Ir(111), with a quarter layer of O in fcc hollows (2×2), surface Ir atom (bonded to 9 Ir, and to S of the adsorbate; 1.0 Å below the adsorbate-free surface's top heavy atom) beside intact adsorbed SOCl2, coverage 0.98 per nm²
functional: RPBE ΔSCF on r2SCAN+rVV10 geometries
remark: at best metastable, as a reacted form is lower
Ir 4f7/2 binding energy (referenced to the Fermi level, calibrated to one measured line): 60.61 eV
Ir 4f7/2 CLS relative to the substrate component: -0.20 eV

4H-SiC(0001) with a full H monolayer on the surface Si atoms, after 9.2 nm⁻² of the H have been replaced by Br, reaction H(surface) + 1/2 Br2(g) → Br(surface) + 1/2 H2(g), surface area of 0.98 nm² per cell
functional: RPBE//r2SCAN+rVV10
remark: r2SCAN+rVV10 missed its lab check on metals; a rebuilt layer, which a real surface needn't reach; on the hexagonally stacked one of this polytype's two terraces
mean differential reaction energy over the range from zero to this coverage: -0.29 eV